carbon in Fd-3m, Mg on a lattice site (Mg_C), charge q = 0, 2S = 2, n_def = 1×10²⁰ cm⁻³ by PBEsol (partly with r2SCAN force constants) + T-matrix and Boltzmann transport (remark: the same calculation in r2SCAN missed its lab check; leaves out scattering by the defect's spin or reorientation; rough, as its spin state depends on the k-points; sensitive to a small gap between the defect's levels) → reduction of the lattice thermal conductivity at 300 K 87 %, added thermal resistivity at 300 K 3.0 m K/kW
cubic boron arsenide, Cl-on-As substitution (Cl_As), defect charge +2, concentration 1e20 cm⁻³, carrier-phonon scattering not included by HSE06 (partly with r2SCAN force constants) + T-matrix and Boltzmann transport (remark: the same calculation in r2SCAN missed its lab check on dopants that give free carriers; from a small supercell, whose images affect the defect strongly; rough, as an atom is too loosely held to be harmonic) → reduction of the lattice thermal conductivity at 300 K 94 %, added thermal resistivity at 300 K 9.5 m K/kW
indium gallium zinc oxide in R3m, Sr-on-Zn substitution (Sr_Zn), ordered structure, neutral defects, concentration 1 × 10²⁰ cm⁻³, directionally averaged by HSE06 (partly with r2SCAN force constants) + T-matrix and Boltzmann transport (remark: the same calculation in r2SCAN missed its lab check; the real, disordered material conducts heat much less well; probably a little high, from the phonon mesh) → reduction of the lattice thermal conductivity at 300 K 32 %, added thermal resistivity at 300 K 19 m K/kW
zinc blende gallium arsenide, Ta-on-Ga substitution (Ta_Ga), defect charge +2, concentration 1e20 cm⁻³, carrier-phonon scattering not included by r2SCAN + T-matrix and Boltzmann transport (remark: this method missed its lab check on dopants that give free carriers; the defect's scattering is probably a little low) → reduction of the lattice thermal conductivity at 300 K 51 %, added thermal resistivity at 300 K 25 m K/kW
aluminum antimonide in F-43m, C-on-Al substitution (C_Al), defect charge -1, concentration 1e20 cm⁻³, carrier-phonon scattering not included by r2SCAN + T-matrix and Boltzmann transport (remark: this method missed its lab check on dopants that give free carriers; the defect's scattering is probably a little low) → reduction of the lattice thermal conductivity at 300 K 49 %, added thermal resistivity at 300 K 16 m K/kW
monoclinic gallium oxide, Pb-on-Ga substitution (Pb_Ga), octahedrally coordinated Ga site, q = +1, defect density 1e20 cm⁻³, without phonon-carrier scattering, orientation-averaged by PBEsol (partly with r2SCAN force constants) + T-matrix and Boltzmann transport (remark: the same calculation in r2SCAN missed its lab check on dopants that give free carriers; the defect's scattering is probably a little low; probably a little high, from the phonon mesh) → reduction of the lattice thermal conductivity at 300 K 24 %, added thermal resistivity at 300 K 19 m K/kW
zinc blende GeSi, Fe interstitial (Fe_i), ordered model, q = +1, spin moment 3 μB, without phonon-carrier scattering, n_def = 1×10²⁰ cm⁻³ by r2SCAN + T-matrix and Boltzmann transport (remark: this method missed its lab check on dopants that give free carriers; leaves out scattering by the defect's spin or reorientation; rough, as its electronic state depends on the k-points; the real, disordered material conducts heat much less well) → reduction of the lattice thermal conductivity at 300 K 57 %, added thermal resistivity at 300 K 10 m K/kW
zinc blende silicon carbide, Pt interstitial (Pt_i), defect charge +2, concentration 1e20 cm⁻³, carrier-phonon scattering not included by r2SCAN + T-matrix and Boltzmann transport (remark: this method missed its lab check on dopants that give free carriers; the defect's scattering is probably a little low; may not be converged in the phonon mesh) → reduction of the lattice thermal conductivity at 300 K 74 %, added thermal resistivity at 300 K 5.7 m K/kW
zinc blende indium arsenide in F-43m, Cr-on-In substitution (Cr_In), defect charge +1, spin moment 2 μB, concentration 1·10²⁰ cm⁻³, neglecting scattering by free electrons and holes by HSE06 (partly with r2SCAN force constants) + T-matrix and Boltzmann transport (remark: the same calculation in r2SCAN missed its lab check on dopants that give free carriers; the defect's scattering is probably a little low; leaves out scattering by the defect's spin or reorientation) → reduction of the lattice thermal conductivity at 300 K 38 %, added thermal resistivity at 300 K 23 m K/kW
diamond-cubic germanium in Fd-3m, Mn on a lattice site (Mn_Ge), charge q = 0, 2S = 3, n_def = 1×10²⁰ cm⁻³ by PBEsol (partly with r2SCAN force constants) + T-matrix and Boltzmann transport (remark: the same calculation in r2SCAN missed its lab check; leaves out scattering by the defect's spin or reorientation; from a small supercell, whose images affect the defect strongly; the host's gap nearly or wholly closes in this functional) → reduction of the lattice thermal conductivity at 300 K 53 %, added thermal resistivity at 300 K 23 m K/kW
diamond cubic silicon, B interstitial (B_i), defect charge -1, concentration 1e20 cm⁻³, carrier-phonon scattering not included by HSE06 (partly with r2SCAN force constants) + T-matrix and Boltzmann transport (remark: the same calculation in r2SCAN missed its lab check on dopants that give free carriers; rough, as its electronic state depends on the k-points) → reduction of the lattice thermal conductivity at 300 K 54 %, added thermal resistivity at 300 K 6.8 m K/kW
rutile tin dioxide in P42/mnm, Cu-on-Sn substitution (Cu_Sn), defect conc. 1E20/cm3, q = -1, 2 unpaired e⁻, directional avg., excl. free-carrier scattering by HSE06 (partly with r2SCAN force constants) + T-matrix and Boltzmann transport (remark: the same calculation in r2SCAN missed its lab check on dopants that give free carriers; the defect's scattering is probably a little low; leaves out scattering by the defect's spin or reorientation) → reduction of the lattice thermal conductivity at 300 K 13 %, added thermal resistivity at 300 K 3.1 m K/kW
wurtzite aluminum nitride, Au interstitial (Au_i), +1 charge state, 1 × 10²⁰ defects per cm³, excluding scattering by free carriers, isotropic average by r2SCAN + T-matrix and Boltzmann transport (remark: this method missed its lab check on dopants that give free carriers; the defect's scattering is probably a little low; rough, as an atom is too loosely held to be harmonic) → reduction of the lattice thermal conductivity at 300 K 75 %, added thermal resistivity at 300 K 8.8 m K/kW
wurtzite zinc oxide in P63mc, Pt-on-Zn substitution (Pt_Zn), charge -1, 1 unpaired electron, off-site Pt, no free-carrier scattering, 1×10²⁰ cm⁻³, direction-averaged by r2SCAN + T-matrix and Boltzmann transport (remark: this method missed its lab check on dopants that give free carriers; the defect's scattering is probably a little low; leaves out scattering by the defect's spin or reorientation) → reduction of the lattice thermal conductivity at 300 K 59 %, added thermal resistivity at 300 K 29 m K/kW
ZnTe in F-43m, C on Zn's site, neutral, 1e20 defects/cm³ by HSE06 (partly with r2SCAN force constants) + T-matrix and Boltzmann transport (remark: the same calculation in r2SCAN missed its lab check; from a small supercell, whose images affect the defect strongly) → reduction of the lattice thermal conductivity at 300 K 47 %, added thermal resistivity at 300 K 50 m K/kW
BN in F-43m, interstitial Mo, neutral, 1e20 defects/cm³ by PBEsol (partly with r2SCAN force constants) + T-matrix and Boltzmann transport (remark: the same calculation in r2SCAN missed its lab check; from a small supercell, whose images affect the defect strongly) → reduction of the lattice thermal conductivity at 300 K 81 %, added thermal resistivity at 300 K 4.8 m K/kW